| Crystal | Case | Functional | Remark | Average Bader charge per Ga atom [e] | Average Bader charge per Hf atom [e] | Average Bader charge per Zr atom [e] | Average Bader charge per O atom [e] |
|---|---|---|---|---|---|---|---|
| tetragonal (P42/nmc) Hf0.5Zr0.5O2 with Ga on 6.25% of the cation sites and compensating vacancies on 1.56% of the O sites | clamped to the polar phase's (001) plane at -2% biaxial strain, in its own lowest orientation, one quasi-random Hf15Zr15Ga2O63 cell | r²SCAN+rVV10 | the tetragonal cell is distorted, and is tetragonal only on average | 1.99 | 2.73 | 2.69 | -1.35 |